Computed values

At the HSE06 hybrid DFT level, the Li_Al defect in AlN (charge -1, spin 1/2, about C3v symmetry, nucleus: Al with 4 N at 1.85 to 1.91 Å, 4.92 Å from the atom with the most spin, mean of 3 alike) shows a quadrupole coupling eQVzz/h of ²⁷Al of -4.14 MHz, a field-gradient asymmetry η of 0.27, a net spin on the atom (in its Voronoi cell) of 0.002 electrons, a net p spin on the atom (in its PAW sphere) of 0.001 electrons and a net d spin on the atom (in its PAW sphere) of 0.001 electrons.
At the r²SCAN on HSE06 geometries level, a C_O-C_Al pair in corundum (Al2O3) (charge 0, spin 1/2, about C1 symmetry, nucleus: Al with 5 O at 1.83 to 1.98 Å and 1 C at 2.23 Å, 2.23 Å from the atom with the most spin) shows a quadrupole coupling eQVzz/h of ²⁷Al of 3.01 MHz and a net spin on the atom (in its Voronoi cell) of 0.024 electrons.
According to PBEsol on HSE06 geometries, an Y_Ge-Al_Ge pair in α-quartz GeO2 (charge -1, spin 1/2, about C1 symmetry, nucleus: Al with 4 O at 1.72 to 1.81 Å, part of the defect, 1.81 Å from the atom with the most spin) has a quadrupole coupling eQVzz/h of ²⁷Al of 10.9 MHz and a net spin on the atom (in its Voronoi cell) of -0.009 electrons.
At the DD-PBE0 on HSE06 geometries level, Al on Si's site next to F on O's site in Si2N2O (space group Cmc21) (charge -1, spin 1/2, about C1 symmetry, nucleus: Al with 3 N at 1.83 to 1.87 Å and 1 F at 1.84 Å, part of the defect, 2.86 Å from the atom with the most spin) (remark: this charge is never the stable one) shows a quadrupole coupling eQVzz/h of ²⁷Al of 9.83 MHz and a net spin on the atom (in its Voronoi cell) of 0.122 electrons.
According to DD-PBE0 on HSE06 geometries, a S_O-Al_Si pair in α-quartz SiO2 (charge 0, spin 1/2, about C1 symmetry, nucleus: Al with 3 O at 1.69 to 1.71 Å and 1 S at 2.33 Å, part of the defect, 2.33 Å from the atom with the most spin) has a quadrupole coupling eQVzz/h of ²⁷Al of 20.5 MHz and a net spin on the atom (in its Voronoi cell) of -0.006 electrons.